{"formula": "Y2CI2", "case": "two-dimensional structure", "xc": "HSE06", "ionization energy [eV]": 5.63}
{"formula": "ScVP2O8", "sg": "C2/m", "xc": "r2SCAN", "net magnetic moment [μB/atom]": 0.17}
{"formula": "BaLaCuS3", "sg": "Cmcm, No. 63", "xc": "PET-OMat-S+D3(BJ) (machine-learned potential)", "volume [Å³/atom]": 24.3}
{"formula": "Li4SrAs2", "sg": "R-3m, No. 166", "case": "(11-20) slab, 10.9 Å thick film", "xc": "HSE06", "ionization energy [eV]": 4.25}